Simulation summary

HSE06 (partly with r2SCAN force constants) + T-matrix and Boltzmann transport predicts that an arsenic interstitial (As_i) in alpha-Al2O3 (R-3c) (q = +3, defect density 1×10²⁰ cm⁻³, without phonon-carrier scattering) (remark: the same calculation in r2SCAN missed its lab check on dopants that give free carriers; the defect's scattering is probably a little low) has a mean phonon-defect scattering rate from the force-constant change alone (2 THz) of 1.5 ns⁻¹, a mean phonon-defect scattering rate from the force-constant change alone (3 THz) of 8.1 ns⁻¹, a mean phonon-defect scattering rate from the force-constant change alone (4 THz) of 33 ns⁻¹, a mean phonon-defect scattering rate from the force-constant change alone (6 THz) of 330 ns⁻¹, a mean phonon-defect scattering rate from the force-constant change alone (8 THz) of 320 ns⁻¹ and a mean phonon-defect scattering rate from the force-constant change alone (12 THz) of 290 ns⁻¹.

r2SCAN + T-matrix and Boltzmann transport gives tin substituting for arsenic (Sn_As) in zinc-blende AsB (q = -1, defect density 1×10²⁰ cm⁻³, without phonon-carrier scattering) (remark: this method missed its lab check on dopants that give free carriers) a mean phonon-defect scattering rate from the force-constant change alone (1.5 THz) of 0.017 ns⁻¹, a mean phonon-defect scattering rate from the force-constant change alone (2 THz) of 0.055 ns⁻¹, a mean phonon-defect scattering rate from the force-constant change alone (3 THz) of 0.44 ns⁻¹, a mean phonon-defect scattering rate from the force-constant change alone (4 THz) of 5.0 ns⁻¹, a mean phonon-defect scattering rate from the force-constant change alone (6 THz) of 18 ns⁻¹ and a mean phonon-defect scattering rate from the force-constant change alone (8 THz) of 8.4 ns⁻¹.

PBEsol (partly with r2SCAN force constants) + T-matrix and Boltzmann transport predicts that tin substituting for aluminum (Sn_Al) in B3 AlP (q = +1, defect density 1×10²⁰ cm⁻³, without phonon-carrier scattering) (remark: the same calculation in r2SCAN missed its lab check on dopants that give free carriers; the defect's scattering is probably a little low) has a mean phonon-defect scattering rate from the force-constant change alone (1 THz) of 0.010 ns⁻¹, a mean phonon-defect scattering rate from the force-constant change alone (1.5 THz) of 0.078 ns⁻¹, a mean phonon-defect scattering rate from the force-constant change alone (2 THz) of 0.31 ns⁻¹, a mean phonon-defect scattering rate from the force-constant change alone (3 THz) of 3.5 ns⁻¹, a mean phonon-defect scattering rate from the force-constant change alone (4 THz) of 18 ns⁻¹ and a mean phonon-defect scattering rate from the force-constant change alone (6 THz) of 4.7 ns⁻¹.

PBEsol (partly with r2SCAN force constants) + T-matrix and Boltzmann transport gives indium substituting for beryllium (In_Be) in bromellite (BeO) (q = -1, defect density 1×10²⁰ cm⁻³, without phonon-carrier scattering) (remark: the same calculation in r2SCAN missed its lab check on dopants that give free carriers; the defect's scattering is probably a little low; from a small supercell, whose images affect the defect strongly) a mean phonon-defect scattering rate from the force-constant change alone (3 THz) of 4.0 ns⁻¹, a mean phonon-defect scattering rate from the force-constant change alone (4 THz) of 18 ns⁻¹, a mean phonon-defect scattering rate from the force-constant change alone (6 THz) of 260 ns⁻¹, a mean phonon-defect scattering rate from the force-constant change alone (8 THz) of 190 ns⁻¹, a mean phonon-defect scattering rate from the force-constant change alone (12 THz) of 180 ns⁻¹ and a mean phonon-defect scattering rate from the force-constant change alone (16 THz) of 210 ns⁻¹.

r2SCAN + T-matrix and Boltzmann transport predicts that hafnium substituting for indium (Hf_In) in AsIn (q = +1, defect density 1×10²⁰ cm⁻³, without phonon-carrier scattering) (remark: this method missed its lab check on dopants that give free carriers; the defect's scattering is probably a little low; the host's gap nearly or wholly closes in this functional) has a mean phonon-defect scattering rate from the force-constant change alone (0.5 THz) of 0.091 ns⁻¹, a mean phonon-defect scattering rate from the force-constant change alone (1 THz) of 3.2 ns⁻¹, a mean phonon-defect scattering rate from the force-constant change alone (1.5 THz) of 27 ns⁻¹ and a mean phonon-defect scattering rate from the force-constant change alone (2 THz) of 43 ns⁻¹.

PBEsol (partly with r2SCAN force constants) + T-matrix and Boltzmann transport predicts that hafnium substituting for germanium (Hf_Ge) in argutite (GeO2) (N_defect = 1E+20 cm-3, zero defect charge) (remark: the same calculation in r2SCAN missed its lab check) has a mean phonon-defect scattering rate from the force-constant change alone (1.5 THz) of 0.34 ns⁻¹, a mean phonon-defect scattering rate from the force-constant change alone (2 THz) of 4.3 ns⁻¹, a mean phonon-defect scattering rate from the force-constant change alone (3 THz) of 12 ns⁻¹, a mean phonon-defect scattering rate from the force-constant change alone (4 THz) of 31 ns⁻¹, a mean phonon-defect scattering rate from the force-constant change alone (6 THz) of 44 ns⁻¹ and a mean phonon-defect scattering rate from the force-constant change alone (8 THz) of 54 ns⁻¹.

PBEsol (partly with r2SCAN force constants) + T-matrix and Boltzmann transport predicts that antimony substituting for gallium (Sb_Ga) in GaInO4Zn (R3m) (ordered structure, neutral charge state, defect concentration 1×10²⁰ cm⁻³) (remark: the same calculation in r2SCAN missed its lab check; the real, disordered material conducts heat much less well) has a mean phonon-defect scattering rate from the force-constant change alone (0.5 THz) of 0.088 ns⁻¹, a mean phonon-defect scattering rate from the force-constant change alone (1 THz) of 2.3 ns⁻¹, a mean phonon-defect scattering rate from the force-constant change alone (1.5 THz) of 57 ns⁻¹, a mean phonon-defect scattering rate from the force-constant change alone (2 THz) of 110 ns⁻¹, a mean phonon-defect scattering rate from the force-constant change alone (3 THz) of 57 ns⁻¹ and a mean phonon-defect scattering rate from the force-constant change alone (4 THz) of 35 ns⁻¹.

PBEsol (partly with r2SCAN force constants) + T-matrix and Boltzmann transport predicts that P on O's site in wurtzite ZnO (P63mc) (neutral, 1 unpaired electron, 1e20 defects/cm³) (remark: the same calculation in r2SCAN missed its lab check; leaves out scattering by the defect's spin or reorientation; the change in the bonds probably reaches beyond the atoms calculated; sensitive to a small gap between the defect's levels) has a mean phonon-defect scattering rate from the force-constant change alone (1.5 THz) of 16 ns⁻¹, a mean phonon-defect scattering rate from the force-constant change alone (2 THz) of 62 ns⁻¹, a mean phonon-defect scattering rate from the force-constant change alone (3 THz) of 57 ns⁻¹ and a mean phonon-defect scattering rate from the force-constant change alone (4 THz) of 48 ns⁻¹.

HSE06 (partly with r2SCAN force constants) + T-matrix and Boltzmann transport gives phosphorus substituting for silicon (P_Si) in zinc-blende GeSi (F-43m) (ordered structure, +1 charge state, defect concentration 1×10²⁰ cm⁻³, electron-phonon scattering neglected) (remark: the same calculation in r2SCAN missed its lab check on dopants that give free carriers; the real, disordered material conducts heat much less well) a mean phonon-defect scattering rate from the force-constant change alone (0.5 THz) of 0.00023 ns⁻¹, a mean phonon-defect scattering rate from the force-constant change alone (1 THz) of 0.0056 ns⁻¹, a mean phonon-defect scattering rate from the force-constant change alone (1.5 THz) of 0.044 ns⁻¹, a mean phonon-defect scattering rate from the force-constant change alone (2 THz) of 0.22 ns⁻¹, a mean phonon-defect scattering rate from the force-constant change alone (3 THz) of 6.0 ns⁻¹ and a mean phonon-defect scattering rate from the force-constant change alone (4 THz) of 5.0 ns⁻¹.

r2SCAN + T-matrix and Boltzmann transport gives a copper interstitial (Cu_i) in Si (q = +1, defect density 1×10²⁰ cm⁻³, without phonon-carrier scattering) (remark: this method missed its lab check on dopants that give free carriers; rough, as an atom is too loosely held to be harmonic) a mean phonon-defect scattering rate from the force-constant change alone (1 THz) of 0.021 ns⁻¹, a mean phonon-defect scattering rate from the force-constant change alone (1.5 THz) of 0.12 ns⁻¹, a mean phonon-defect scattering rate from the force-constant change alone (2 THz) of 0.54 ns⁻¹, a mean phonon-defect scattering rate from the force-constant change alone (3 THz) of 21 ns⁻¹, a mean phonon-defect scattering rate from the force-constant change alone (4 THz) of 78 ns⁻¹ and a mean phonon-defect scattering rate from the force-constant change alone (6 THz) of 23 ns⁻¹.

HSE06 (partly with r2SCAN force constants) + T-matrix and Boltzmann transport gives germanium substituting for gallium (Ge_Ga) in AsGa (q = +1, defect density 1×10²⁰ cm⁻³, without phonon-carrier scattering) (remark: the same calculation in r2SCAN missed its lab check on dopants that give free carriers; the defect's scattering is probably a little low) a mean phonon-defect scattering rate from the force-constant change alone (0.5 THz) of 0.00093 ns⁻¹, a mean phonon-defect scattering rate from the force-constant change alone (1 THz) of 0.017 ns⁻¹, a mean phonon-defect scattering rate from the force-constant change alone (1.5 THz) of 0.15 ns⁻¹, a mean phonon-defect scattering rate from the force-constant change alone (2 THz) of 2.1 ns⁻¹, a mean phonon-defect scattering rate from the force-constant change alone (3 THz) of 6.6 ns⁻¹ and a mean phonon-defect scattering rate from the force-constant change alone (4 THz) of 0.69 ns⁻¹.

PBEsol (partly with r2SCAN force constants) + T-matrix and Boltzmann transport gives chromium substituting for silicon (Cr_Si) in β-N4Si3 (defect conc. 1E20/cm³, zero charge, 2 unpaired e⁻) (remark: the same calculation in r2SCAN missed its lab check; leaves out scattering by the defect's spin or reorientation; this method makes the pure crystal's conductivity far too high) a mean phonon-defect scattering rate from the force-constant change alone (2 THz) of 0.49 ns⁻¹, a mean phonon-defect scattering rate from the force-constant change alone (3 THz) of 4.6 ns⁻¹, a mean phonon-defect scattering rate from the force-constant change alone (4 THz) of 8.4 ns⁻¹, a mean phonon-defect scattering rate from the force-constant change alone (6 THz) of 73 ns⁻¹, a mean phonon-defect scattering rate from the force-constant change alone (8 THz) of 93 ns⁻¹ and a mean phonon-defect scattering rate from the force-constant change alone (12 THz) of 67 ns⁻¹.

PBEsol (partly with r2SCAN force constants) + T-matrix and Boltzmann transport predicts that Ge on Si's site in 4H-SiC (P63mc) (4H polytype, hexagonal (h) Si site, neutral, 1e20 defects/cm³) (remark: the same calculation in r2SCAN missed its lab check) has a mean phonon-defect scattering rate from the force-constant change alone (2 THz) of 0.0022 ns⁻¹, a mean phonon-defect scattering rate from the force-constant change alone (3 THz) of 0.015 ns⁻¹, a mean phonon-defect scattering rate from the force-constant change alone (4 THz) of 0.062 ns⁻¹, a mean phonon-defect scattering rate from the force-constant change alone (6 THz) of 0.67 ns⁻¹, a mean phonon-defect scattering rate from the force-constant change alone (8 THz) of 6.8 ns⁻¹ and a mean phonon-defect scattering rate from the force-constant change alone (12 THz) of 4.2 ns⁻¹.

HSE06 (partly with r2SCAN force constants) + T-matrix and Boltzmann transport predicts that carbon substituting for aluminum (C_Al) in AlN (neutral, off-center C, 1 unpaired electron, defect concentration 1×10²⁰ cm⁻³) (remark: the same calculation in r2SCAN missed its lab check; leaves out scattering by the defect's spin or reorientation) has a mean phonon-defect scattering rate from the force-constant change alone (2 THz) of 0.29 ns⁻¹, a mean phonon-defect scattering rate from the force-constant change alone (3 THz) of 1.6 ns⁻¹, a mean phonon-defect scattering rate from the force-constant change alone (4 THz) of 7.3 ns⁻¹, a mean phonon-defect scattering rate from the force-constant change alone (6 THz) of 64 ns⁻¹, a mean phonon-defect scattering rate from the force-constant change alone (8 THz) of 98 ns⁻¹ and a mean phonon-defect scattering rate from the force-constant change alone (12 THz) of 97 ns⁻¹.

r2SCAN + T-matrix and Boltzmann transport predicts that a titanium interstitial (Ti_i) in diamond (C) (N_defect = 1E+20 cm-3, zero defect charge) (remark: this method missed its lab check) has a mean phonon-defect scattering rate from the force-constant change alone (4 THz) of 0.44 ns⁻¹, a mean phonon-defect scattering rate from the force-constant change alone (6 THz) of 2.4 ns⁻¹, a mean phonon-defect scattering rate from the force-constant change alone (8 THz) of 8.5 ns⁻¹, a mean phonon-defect scattering rate from the force-constant change alone (12 THz) of 63 ns⁻¹, a mean phonon-defect scattering rate from the force-constant change alone (16 THz) of 230 ns⁻¹ and a mean phonon-defect scattering rate from the force-constant change alone (24 THz) of 240 ns⁻¹.

PBEsol (partly with r2SCAN force constants) + T-matrix and Boltzmann transport predicts that W on Ga's site in zinc-blende GaP (F-43m) (charge -1, no free-carrier scattering, 1e20 defects/cm³) (remark: the same calculation in r2SCAN missed its lab check on dopants that give free carriers; the defect's scattering is probably a little low; from a small supercell, whose images affect the defect strongly) has a mean phonon-defect scattering rate from the force-constant change alone (0.5 THz) of 0.0036 ns⁻¹, a mean phonon-defect scattering rate from the force-constant change alone (1 THz) of 0.056 ns⁻¹, a mean phonon-defect scattering rate from the force-constant change alone (1.5 THz) of 0.41 ns⁻¹, a mean phonon-defect scattering rate from the force-constant change alone (2 THz) of 4.6 ns⁻¹ and a mean phonon-defect scattering rate from the force-constant change alone (3 THz) of 42 ns⁻¹.

HSE06 (partly with r2SCAN force constants) + T-matrix and Boltzmann transport gives a silicon interstitial (Si_i) in Ge (q = +2, defect density 1×10²⁰ cm⁻³, without phonon-carrier scattering) (remark: the same calculation in r2SCAN missed its lab check on dopants that give free carriers; from a small supercell, whose images affect the defect strongly) a mean phonon-defect scattering rate from the force-constant change alone (0.5 THz) of 0.0069 ns⁻¹, a mean phonon-defect scattering rate from the force-constant change alone (1 THz) of 0.11 ns⁻¹, a mean phonon-defect scattering rate from the force-constant change alone (1.5 THz) of 1.0 ns⁻¹, a mean phonon-defect scattering rate from the force-constant change alone (2 THz) of 36 ns⁻¹, a mean phonon-defect scattering rate from the force-constant change alone (3 THz) of 38 ns⁻¹ and a mean phonon-defect scattering rate from the force-constant change alone (4 THz) of 230 ns⁻¹.

PBEsol (partly with r2SCAN force constants) + T-matrix and Boltzmann transport gives antimony substituting for phosphorus (Sb_P) in InP (N_defect = 1E+20 cm-3, zero defect charge) (remark: the same calculation in r2SCAN missed its lab check) a mean phonon-defect scattering rate from the force-constant change alone (0.5 THz) of 0.0081 ns⁻¹, a mean phonon-defect scattering rate from the force-constant change alone (1 THz) of 0.29 ns⁻¹, a mean phonon-defect scattering rate from the force-constant change alone (1.5 THz) of 12 ns⁻¹, a mean phonon-defect scattering rate from the force-constant change alone (2 THz) of 27 ns⁻¹ and a mean phonon-defect scattering rate from the force-constant change alone (3 THz) of 0.76 ns⁻¹.

r2SCAN + T-matrix and Boltzmann transport predicts that beryllium substituting for aluminum (Be_Al) in AlSb (q = -1, defect density 1×10²⁰ cm⁻³, without phonon-carrier scattering) (remark: this method missed its lab check on dopants that give free carriers; the defect's scattering is probably a little low) has a mean phonon-defect scattering rate from the force-constant change alone (0.5 THz) of 0.0021 ns⁻¹, a mean phonon-defect scattering rate from the force-constant change alone (1 THz) of 0.056 ns⁻¹, a mean phonon-defect scattering rate from the force-constant change alone (1.5 THz) of 0.69 ns⁻¹, a mean phonon-defect scattering rate from the force-constant change alone (2 THz) of 5.8 ns⁻¹ and a mean phonon-defect scattering rate from the force-constant change alone (3 THz) of 7.2 ns⁻¹.

HSE06 (partly with r2SCAN force constants) + T-matrix and Boltzmann transport gives As on O's site in MgO (Fm-3m) (charge +1, 2 unpaired electrons, no free-carrier scattering, 1e20 defects/cm³) (remark: the same calculation in r2SCAN missed its lab check on dopants that give free carriers; the defect's scattering is probably a little low; leaves out scattering by the defect's spin or reorientation) a mean phonon-defect scattering rate from the force-constant change alone (2 THz) of 1.6 ns⁻¹, a mean phonon-defect scattering rate from the force-constant change alone (3 THz) of 9.8 ns⁻¹, a mean phonon-defect scattering rate from the force-constant change alone (4 THz) of 42 ns⁻¹, a mean phonon-defect scattering rate from the force-constant change alone (6 THz) of 290 ns⁻¹, a mean phonon-defect scattering rate from the force-constant change alone (8 THz) of 220 ns⁻¹ and a mean phonon-defect scattering rate from the force-constant change alone (12 THz) of 270 ns⁻¹.

r2SCAN + T-matrix and Boltzmann transport predicts that selenium substituting for arsenic (Se_As) in AlAs (q = +1, defect density 1×10²⁰ cm⁻³, without phonon-carrier scattering) (remark: this method missed its lab check on dopants that give free carriers; the defect's scattering is probably a little low; the change in the bonds probably reaches beyond the atoms calculated) has a mean phonon-defect scattering rate from the force-constant change alone (0.5 THz) of 0.00057 ns⁻¹, a mean phonon-defect scattering rate from the force-constant change alone (1 THz) of 0.011 ns⁻¹, a mean phonon-defect scattering rate from the force-constant change alone (1.5 THz) of 0.070 ns⁻¹, a mean phonon-defect scattering rate from the force-constant change alone (2 THz) of 0.42 ns⁻¹, a mean phonon-defect scattering rate from the force-constant change alone (3 THz) of 4.4 ns⁻¹ and a mean phonon-defect scattering rate from the force-constant change alone (4 THz) of 2.7 ns⁻¹.

HSE06 (partly with r2SCAN force constants) + T-matrix and Boltzmann transport gives Y on In's site in bixbyite In2O3 (Ia-3) (C2-symmetric In site, neutral, 1e20 defects/cm³) (remark: the same calculation in r2SCAN missed its lab check) a mean phonon-defect scattering rate from the force-constant change alone (0.5 THz) of 0.0023 ns⁻¹, a mean phonon-defect scattering rate from the force-constant change alone (1 THz) of 0.035 ns⁻¹, a mean phonon-defect scattering rate from the force-constant change alone (1.5 THz) of 0.19 ns⁻¹, a mean phonon-defect scattering rate from the force-constant change alone (2 THz) of 0.72 ns⁻¹, a mean phonon-defect scattering rate from the force-constant change alone (3 THz) of 5.2 ns⁻¹ and a mean phonon-defect scattering rate from the force-constant change alone (4 THz) of 5.7 ns⁻¹.

PBEsol (partly with r2SCAN force constants) + T-matrix and Boltzmann transport gives sulfur substituting for nitrogen (S_N) in GaN (q = +1, defect density 1×10²⁰ cm⁻³, without phonon-carrier scattering) (remark: the same calculation in r2SCAN missed its lab check on dopants that give free carriers; the defect's scattering is probably a little low) a mean phonon-defect scattering rate from the force-constant change alone (1 THz) of 0.019 ns⁻¹, a mean phonon-defect scattering rate from the force-constant change alone (1.5 THz) of 0.11 ns⁻¹, a mean phonon-defect scattering rate from the force-constant change alone (2 THz) of 0.48 ns⁻¹, a mean phonon-defect scattering rate from the force-constant change alone (3 THz) of 6.4 ns⁻¹, a mean phonon-defect scattering rate from the force-constant change alone (4 THz) of 66 ns⁻¹ and a mean phonon-defect scattering rate from the force-constant change alone (6 THz) of 36 ns⁻¹.

PBEsol (partly with r2SCAN force constants) + T-matrix and Boltzmann transport predicts that hydrogen substituting for nitrogen (H_N) in InN (q = +2, defect density 1×10²⁰ cm⁻³, without phonon-carrier scattering) (remark: the same calculation in r2SCAN missed its lab check on dopants that give free carriers; the defect's scattering is probably a little low; the host's gap nearly or wholly closes in this functional; rough, as an atom is too loosely held to be harmonic) has a mean phonon-defect scattering rate from the force-constant change alone (0.5 THz) of 0.043 ns⁻¹, a mean phonon-defect scattering rate from the force-constant change alone (1 THz) of 2.1 ns⁻¹, a mean phonon-defect scattering rate from the force-constant change alone (1.5 THz) of 170 ns⁻¹, a mean phonon-defect scattering rate from the force-constant change alone (2 THz) of 37 ns⁻¹, a mean phonon-defect scattering rate from the force-constant change alone (3 THz) of 59 ns⁻¹ and a mean phonon-defect scattering rate from the force-constant change alone (4 THz) of 72 ns⁻¹.

HSE06 (partly with r2SCAN force constants) + T-matrix and Boltzmann transport gives phosphorus substituting for oxygen (P_O) in monoclinic Ga2O3 (O site (CN = 3, 2 tetrahedral Ga neighbors), Q = +1, P off-site after relaxation, w/o free-carrier scattering, defect conc. 1E20/cm3) (remark: the same calculation in r2SCAN missed its lab check on dopants that give free carriers; the defect's scattering is probably a little low; the longest shear waves are probably too slow) a mean phonon-defect scattering rate from the force-constant change alone (1 THz) of 0.34 ns⁻¹.

HSE06 (partly with r2SCAN force constants) + T-matrix and Boltzmann transport gives As on Hf's site in monoclinic HfO2 (P21/c) (charge -1, no free-carrier scattering, 1e20 defects/cm³) (remark: the same calculation in r2SCAN missed its lab check on dopants that give free carriers; the defect's scattering is probably a little low; the host's anharmonic force constants fit less well than usual) a mean phonon-defect scattering rate from the force-constant change alone (1.5 THz) of 1.5 ns⁻¹, a mean phonon-defect scattering rate from the force-constant change alone (2 THz) of 6.8 ns⁻¹, a mean phonon-defect scattering rate from the force-constant change alone (3 THz) of 49 ns⁻¹, a mean phonon-defect scattering rate from the force-constant change alone (4 THz) of 52 ns⁻¹, a mean phonon-defect scattering rate from the force-constant change alone (6 THz) of 55 ns⁻¹ and a mean phonon-defect scattering rate from the force-constant change alone (8 THz) of 73 ns⁻¹.

HSE06 (partly with r2SCAN force constants) + T-matrix and Boltzmann transport gives antimony substituting for boron (Sb_B) in c-BP (q = +1, S = 1/2, n_def = 1 × 10²⁰ cm⁻³, no scattering by free electrons or holes) (remark: the same calculation in r2SCAN missed its lab check on dopants that give free carriers; leaves out scattering by the defect's spin or reorientation; from a small supercell, whose images affect the defect strongly) a mean phonon-defect scattering rate from the force-constant change alone (1.5 THz) of 0.13 ns⁻¹, a mean phonon-defect scattering rate from the force-constant change alone (2 THz) of 0.45 ns⁻¹, a mean phonon-defect scattering rate from the force-constant change alone (3 THz) of 3.0 ns⁻¹, a mean phonon-defect scattering rate from the force-constant change alone (4 THz) of 25 ns⁻¹, a mean phonon-defect scattering rate from the force-constant change alone (6 THz) of 100 ns⁻¹ and a mean phonon-defect scattering rate from the force-constant change alone (8 THz) of 120 ns⁻¹.